First-principles data

gas-phase reaction IrCp(C2H4)2 + H2 → IrH(C2H4)2 + CpH by r2SCAN-D4//PBE0-D3(BJ) (remark: not checked against measurements) => reaction enthalpy at 298 K 176.6 kJ mol⁻¹
the reactant complex of the gas-phase protolysis SiH2Cl2 + N2H4 → SiHCl2NHNH2 + H2, singlet by PW6B95-D3(BJ)//ωB97X-D3(BJ) (remark: not checked against measurements) => H − H(separated reactants) at 298 K -24.4 kJ mol⁻¹
underdense amorphous InGaZnO₄ of density 4.75 g/cm³, Zn atom (bonded to 4 O; 3.94 Å from the defect) at interstitial H (charge -1; as a hydroxyl; nearest metals Ga at 2.4 Å, Zn at 2.6 Å, In at 2.6 Å, Ga at 3.0 Å and Ga at 3.1 Å) by r2SCAN meta-GGA (remark: such values missed their lab check; a learned potential made the glass; metals trap two of the electrons, and in HSE06 such forms are almost never as stable as charge +1; includes a lasting rearrangement of the glass) => ⁶⁷Zn quadrupolar coupling constant C_Q 23.1 MHz, asymmetry parameter of the nuclear quadrupole interaction 0.50
4H-carborundum (space group P6₃mc, hexagonal), V_C, 4H structure, h site of the C sublattice, defect charge +2, scattering by free carriers omitted, mean over directions by r2SCAN + T-matrix and Boltzmann transport (remark: this method missed its lab check on dopants that give free carriers; the defect's scattering is probably a little low; a lower structure may have been missed; this charge state may not be the stable one) => concentration of defects at which the phonon thermal conductivity at room temperature falls by 10% 3.3e+18 cm^-3, concentration of defects at which the phonon thermal conductivity at room temperature falls by 50% 6.4e+19 cm^-3
diamond cubic elemental silicon (space group Fd-3m, cubic), Zn_Si, N↑ − N↓ equivalent to 1 μB at q = -1 and 0 μB at q = -2 by DD-r2SCAN (remark: this level is far from its measurements; such values missed their lab check) => PL FWHM (0 K, electron capture, initial charge -1) 0.15 eV
Zr(NEtMe)4 adsorbed on bare NiSi(010), in the setting Pnma, whose b is the shortest axis, coverage 0.44 per nm², intact by r2SCAN+rVV10 (remark: partly dissociated, with a bond stretched by over 18%; the thin slab distorts; the surface is metastable, as it has a lower form) => shortest bond from adsorbate Zr to surface Si 3.09 Å, shortest bond from adsorbate Zr to surface Ni 2.99 Å, shortest bond from adsorbate N to surface Si 1.84 Å, largest Δd(Zr-N) on adsorption 0.378 Å, largest Δd(C-N) on adsorption 0.062 Å, largest Δd(C-H) on adsorption -0.013 Å
surface step CHCHCHC* + O* → CCHCHC* + OH* on the (10-11) face of ruthenium by rev-vdW-DF2 => length of the breaking C-H bond in the transition state 1.48 Å, transition-state H–O distance for the bond being formed 1.29 Å, rigid-slab imaginary frequency at the first-order saddle point, given as a positive number 1661 cm-1, q_ads(TS), net Bader charge -1.68 e, zero-point energy correction to the forward activation energy -0.13 eV
aqueous cleavage of the Si-Si bond of SiH-Si under the dimer of a nine-atom cage cut from Si(100) and capped with H (a cluster model of silicon) by F⁻, 3 more waters included explicitly, 1 mol dm⁻³ etchant, proceeds directly with no adduct by PBE0-D3(BJ)/SMD//B3LYP-D4 (remark: this method missed its lab check) => Gibbs energy of activation at 25 °C taken as the largest increase from the reactants or any preceding minimum 122.6 kJ mol⁻¹, log10 of the per-bond transition state theory rate in s⁻¹ at 25 °C in 1 M etchant -8.7
GaN (wurtzite), La content 41.7% of cation sites, no applied stress, one SQS realization with cell contents Ga₂₈La₂₀N₄₈ by DFT-LDA (remark: the same calculation in HSE06 missed its lab check) => calculated VBM–CBM gap (counting any defect levels) 0.97 eV
amorphous In₂O₃, In atom (bonded to 6 O at 2.09 to 2.29 Å), melt-quench model no. 3, without defects by r2SCAN with semicore states (remark: such values missed their lab check, which had only other elements; a learned potential made the glass) => QCC C_Q for In-115 -295 MHz
gaseous TiH4, name: titanium tetrahydride by CCSD(T)//ωB97X-D3(BJ) (remark: not checked against measurements) => vertical IP 11.23 eV, AIE (cation rearranges) 7.67 eV, EA_v 1.32 eV, adiabatic electron affinity 1.69 eV, vertical detachment energy of the anion 1.87 eV
ring opening of adsorbed cyclo[C(CH₂CH₃)(O)CHCHCHCH] to CH₃CH₂C(O)CHCHCHCH* on Ni(111) by harmonic transition-state theory on RPBE//rev-vdW-DF2 => lg(k_fwd/s⁻¹) at 200 °C 5.8, lg(k_fwd/s⁻¹) at 300 °C 7.1, lg(k_fwd/s⁻¹) at 400 °C 8.0, log10(k_rev/s⁻¹) at 300 °C 5.1
the reaction NH* + O* → OH* + N* on Ir(111) by rev-vdW-DF2 => length of the breaking N-H bond in the transition state 1.25 Å, transition-state H–O distance for the bond being formed 1.32 Å, rigid-slab imaginary frequency at the first-order saddle point, given as a positive number 1531 cm-1, q_ads(TS), net Bader charge -1.20 e, zero-point energy correction to the forward activation energy -0.14 eV
CH₃N(CH)CH* → CH₃NCH* + CH* on Al/Ir-terminated IrAl(110) by rev-vdW-DF2 (remark: this method missed its lab check) => barrier height from the adsorbed reactant to the transition state 1.49 eV
(01-12) face of α-AlF₃ after addition of one AlF₃ formula unit, reaction Al* + 3 F* + 2 C2H6(g) → AlF(C2H5)2(g) + 2 HF(g) at the added Al atom (originally bonded to 5 F), in-plane supercell area: 1.92 nm2 by ωB97M-V//r2SCAN+rVV10 (remark: r2SCAN+rVV10 missed its lab check on which materials etch) => overall reaction energy, normalized per atom removed 7.20 eV
hydroxylated m-HfO₂(-111) (2.3 terminal OH nm⁻², 2.3 bridging OH nm⁻²), reaction O-H* + MoF6 → O-MoF5* + HF (first ligand exchange), 1.31 nm² simulation cell by HSE06-D3(BJ)//r2SCAN+rVV10 (remark: r2SCAN+rVV10 missed its lab check on barriers; other bonds change too) => activation barrier relative to the adsorbed state 0.73 eV, transition state energy with respect to the isolated reactants -1.86 eV, reverse barrier height with respect to the products in their adsorbed state 0.64 eV